First-principles data

Crystal	Symmetry	Method	Log moment slope with log volume	Hydrostatic bulk modulus [GPa]
CuAgOS	P2_1/m, No. 11	r²SCAN	0.82	72.7
CuCeSe2	P2_1/c, No. 14	r²SCAN	0.15	62.6
Rh5FeMg4	P4/mmm, No. 123	r²SCAN	0.33	140
Co6La12Ca	Im-3, No. 204	r²SCAN	4.26	29.9
InZr3Sc3	P6_3/m, No. 176	r²SCAN	2.24	74.2
PtIr4V5	P4/mmm, No. 123	r²SCAN	10.5	270
Pt4Ni	I4/m, No. 87	r²SCAN	1.75	250
K3Cu2F7	I4/mmm	r²SCAN	0.11	59.6